First-principles data

Q: What does hybrid DFT (HSE06) give for ordered CdSe$_{0.875}$S$_{0.125}$ [F-43m]?
A: The theoretical band gap with spin-orbit coupling is 1.40 eV.